Compound  Case  Method  Remark  Result
solute Si(OH)3-OZr(OH)3 in liquid H2O  reactant state, dash marks the bond to be attacked  ωB97M-V/SMD//B3LYP-D4  -  Wiberg bond order (WBO) of the silicon–oxygen bond to the leaving group 0.80; IAO charge on the central Si atom 1.95 e; IAO partial charge of the leaving oxygen atom -0.96 e; E_HOMO -11.077 eV; ε_LUMO (orbital may be diffuse) 0.472 eV
amorphous In-Zn-O with In:Zn = 1:2  O atom (bonded to 1 In and 3 Zn at 1.94 to 2.12 Å) (the 3rd highest in coupling of 3 such), quenched structure 1, no defects  LAK on r²SCAN geometries  such values missed their lab check; a learned potential made the glass  ¹⁷O NMR quadrupolar coupling parameter C_Q -2.00 MHz